{"compound": "Co5PdAl6", "space_group": "Cmmm", "system": "+1.5% [010] uniaxial strain", "method": "PBEsol", "density of states within about 0.4 eV of the Fermi level [states/eV per atom]": 0.527, "spin polarisation near the Fermi level [%]": 14.49, "largest spin moment on one atom [μB]": 0.311, "energy relative to the unstrained cell [meV/atom]": 1.333, "uniaxial stress, positive in tension [GPa]": 2.814}